DFT results

Co5Al5Ga (space group Imm2) by MACE-MPA-0 (machine-learned potential) => bulk modulus 164 GPa
PdAg3(10-11) surface (space group P6_3/mmc), d_slab = 10.1 Å by r2SCAN => average nearest-neighbor distance ⟨d_NN⟩ 2.784 Å, distance between the top and bottom atomic planes of the slab 9.472 Å, shortest interatomic distance 2.709 Å
YSc3Ni4(10-10) surface (space group R-3m), d_slab = 3.8 Å by HSE06 => workfunction 2.62 eV
Ta3W3SiGe2 (space group P-6) by PBEsol => volume per atom 15.6 Å³/atom
Co2BiO6 (space group P-31m) by PBEsol (remark: without LO-TO splitting) => maximum zone-center phonon frequency (no LO-TO splitting) 632 cm-1
Cs2Cu3SnF12 (space group R-3m), neutral Cu vacancy, 36-atom cell by r2SCAN (remark: not the ground state) => average outward displacement of the defect's nearest neighbors 0.522 Å, maximum host-atom displacement 0.861 Å
CrMn2Si (space group Fm-3m), (110) surface, 7.8 Å film by r2SCAN (remark: doubtful) => net spin moment 0.43 μ_B/atom
ZrS2Br2, neutral S-on-Br antisite in a sheet, supercell size: 30 atoms by PBEsol => total spin magnetic moment of the cell 1 Bohr magnetons, largest atomic spin magnetic moment 0.145 Bohr magnetons